We ran DFT (r2SCAN) on an Ca atom inserted into amorphous In2O3 (q = +2, average of the lowest-energy sites of the cells) (remark: this method missed its lab check; a learned potential made the glass) and found that its distance between Ca and the closest atom is 2.23 Å.
When Ca on Ga's site at the threading screw (c-type) dislocation in GaN (P63mc) (Burgers vector [0001], line along [0001], lowest core structure found, one defect per 10.4 Å of line) is calculated with DFT (r2SCAN), the nearest-neighbour distance of Ca in the bulk, charge state -1 is 2.22 Å and the Löwdin partial charge of Ca in the bulk for the -1 charge state is 1.83 e.